mBEEF gives Sc5CuSe8 [F-43m] (remark: doubtful: it includes the strain energy of another functional's geometry) an enthalpy of formation of -1.6 eV per atom.